[r2SCAN+rVV10 shifted to the HSE06 gap] Rb2LiCmCl6 (Fm-3m): onset of direct absorption at 10 per μm = 6.55 eV, direct absorption at 589 nm = 0.00 per μm, efficiency of an ideal solar cell 0.5 μm thick by direct absorption = 0.0 %
[r2SCAN+rVV10 shifted to the HSE06 gap] C12H7FeNO3S3 (P21): onset of direct absorption at 10 per μm = 1.75 eV, efficiency of an ideal solar cell 0.5 μm thick by direct absorption = 21.4 %
[r2SCAN shifted to the HSE06 gap] spinel zinc indate: onset of direct absorption at 10 per μm = 3.97 eV, direct absorption at 589 nm = 0.00 per μm, efficiency of an ideal solar cell 0.5 μm thick by direct absorption = 1.9 %
[r2SCAN shifted to the HSE06 gap] gamma-silver tungsten oxide: onset of direct absorption at 10 per μm = 4.95 eV, direct absorption at 589 nm = 0.00 per μm, efficiency of an ideal solar cell 0.5 μm thick by direct absorption = 0.0 %